compound	case	method	result
the reaction AlH2Cl* → AlHCl* + H* on Al/Cu-terminated η2-CuAl(001) (axes b < c < a)	-	rev-vdW-DF2	d(Al–H) at the transition state for the bond being cleaved 2.53 Å; modulus of the imaginary harmonic frequency of the transition structure on a rigid slab 395 cm-1; zero-point energy contribution to the forward activation barrier -0.06 eV
reaction AlH3(N(CH3)3)* → AlH2(N(CH3)3)* + H* on Rh(111) precovered with 1.9 acac per nm²	1.57 nm² cell, acac: acetylacetonate	rev-vdW-DF2	d(Al–H) at the transition state for the bond being cleaved 2.35 Å; modulus of the imaginary harmonic frequency of the transition structure on a rigid slab 375 cm-1; q_ads(TS), net Bader charge 1.36 e; zero-point energy contribution to the forward activation barrier -0.03 eV
the reaction AlH(hfac)* → Al(hfac)* + H* on Cu(111)	hfac: hexafluoroacetylacetonate	rev-vdW-DF2	d(Al–H) at the transition state for the bond being cleaved 2.04 Å; modulus of the imaginary harmonic frequency of the transition structure on a rigid slab 370 cm-1; q_ads(TS), net Bader charge 0.45 e; zero-point energy contribution to the forward activation barrier -0.07 eV
reaction AlH3(N(CH3)3)* → AlH2(N(CH3)3)* + H* on Al-terminated θ-CuAl2(001) precovered with 1.1 hfac per nm²	1.83 nm² cell, hfac: hexafluoroacetylacetonate	rev-vdW-DF2	d(Al–H) at the transition state for the bond being cleaved 2.62 Å; modulus of the imaginary harmonic frequency of the transition structure on a rigid slab 400 cm-1; q_ads(TS), net Bader charge -0.79 e; zero-point energy contribution to the forward activation barrier -0.05 eV